Computed values

Q: What does r2SCAN meta-GGA give for Na3CaB5O10 [P-1]?
A: The bulk modulus is 49 GPa.

Q: What does r2SCAN+U give for ScCrNbO6 (scandium chromium niobium oxide) [P-31c, no. 163]?
A: The mean net atomic charge of Sc from Bader analysis is 2.19 e, the mean net atomic charge of Cr from Bader analysis is 2.08 e, the mean net atomic charge of Nb from Bader analysis is 2.87 e and the mean net atomic charge of O from Bader analysis is -1.19 e.

Q: What does r2SCAN meta-GGA give for Ta2Nb2C3 [C2/m]?
A: The density of states at the Fermi energy is 0.36 per eV per atom.

Task: estimate the r2SCAN meta-GGA result for YAg8Al4 [I4/mmm].
Answer: Y 4d orbital occupancy per atom 2.1, centre of gravity of the occupied Y 4d states with respect to the Fermi energy -2.27 eV, Ag 4d orbital occupancy per atom 9.8, centre of gravity of the occupied Ag 4d states with respect to the Fermi energy -5.38 eV, Al 3p orbital occupancy per atom 2.7 and centre of gravity of the occupied Al 3p states with respect to the Fermi energy -3.53 eV

Q: What does r2SCAN meta-GGA give for K3Nb8O21 [P63/mcm]?
A: The real part of the relative permittivity at 633 nm is 4.6 and the ε_2 at 633 nm is 0.44.

Task: estimate the r2SCAN+U result for ZrTiMoO6 (zirconium titanium molybdenum oxide) [Pc, no. 7].
Answer: μ_0M 0.22 T

Task: estimate the r2SCAN meta-GGA result for As1 Se1 Y2 [I4_1/amd, no. 141].
Answer: bulk modulus 82 GPa

Q: What does HSE06 hybrid DFT give for CaLaFeTaO6 [Pc]?
A: The largest unsigned sphere-projected magnetic moment among iron sites is 3.46 μB.